DFT results

With r2SCAN + SOC + Boltzmann transport with a constant relaxation time, we obtain for β-tungsten monoboride (Cmcm) (r2SCAN-optimized geometry with lattice parameters c < a < b) (remark: the same calculation in r2SCAN missed its lab check on Hall coefficients for a constant mean free path) an ordinary low-field Hall coefficient RH for B ∥ a at 295 K (negative for electrons) of -0.791 ×10⁻¹⁰ m³/C, a low-field Hall coefficient R0 for H ∥ b at T = 295 K of -0.901 ×10⁻¹⁰ m³/C, a RH (ordinary, B → 0, B ∥ c, T = 295 K, negative if electron-like) of -2.13 ×10⁻¹⁰ m³/C and an ordinary Hall coefficient R0 in the weak-field limit at 295 K, averaged over directions (negative for electron-like carriers) of -1.27 ×10⁻¹⁰ m³/C.